formula & system & method & remark & result \\
\hline
gaseous GeCl2(PH3) & name: dichloro(phosphine)germanium & PBE0-D3(BJ)//ωB97X-D3(BJ) & not checked against measurements & ionisation energy (vertical) 9.09 eV; adiabatic IP 8.51 eV; adiabatic electron affinity EA_ad (anion fragments into a weakly bound complex) 1.21 eV; vertical photodetachment energy of the anion (loosely associated fragments) 1.84 eV \\
gaseous HfOCl & name: chlorooxohafnium & r2SCAN-D4//ωB97X-D3(BJ) & not checked against measurements & ionisation energy (vertical) 7.85 eV; adiabatic IP 7.71 eV; vertical first electron affinity 1.62 eV; adiabatic EA 1.64 eV; vertical detachment energy (VDE) of the anion 1.77 eV \\
gaseous Te(SiMe3) & name: (trimethylsilyl)tellurium & B2GP-PLYP-D3(BJ)//ωB97X-D3(BJ) & not checked against measurements & ionisation energy (vertical) 8.10 eV; adiabatic IP 7.88 eV; vertical first electron affinity 1.98 eV; adiabatic EA 2.13 eV; vertical detachment energy (VDE) of the anion 2.30 eV \\
gaseous Zr(NMe2)2 & name: bis(dimethylamido)zirconium & ωB97M-V//ωB97X-D3(BJ) & not checked against measurements; a ground state's spin is unsure; spin-contaminated; not a one-electron transition, so may not be a spectrum's first strong band & ionisation energy (vertical) 5.64 eV \\
gaseous phenol & - & CCSD(T)//ωB97X-D3(BJ) & - & ionisation energy (vertical) 8.70 eV; adiabatic IP 8.48 eV \\
gaseous PCl2Br & name: bromodichlorophosphine & B2GP-PLYP-D3(BJ)//ωB97X-D3(BJ) & - & ionisation energy (vertical) 10.13 eV \\
gaseous IrCp(cod) & name: (1,5-cyclooctadiene)(cyclopentadienyl)iridium & ωB97M-V//ωB97X-D3(BJ) & not checked against measurements & ionisation energy (vertical) 7.21 eV; adiabatic IP 6.68 eV \\
gaseous V(NH2) & name: amidovanadium & r2SCAN-D4//ωB97X-D3(BJ) & not checked against measurements & ionisation energy (vertical) 6.71 eV; adiabatic IP 6.69 eV; vertical first electron affinity 0.37 eV; adiabatic EA 0.38 eV; vertical detachment energy (VDE) of the anion 0.40 eV \\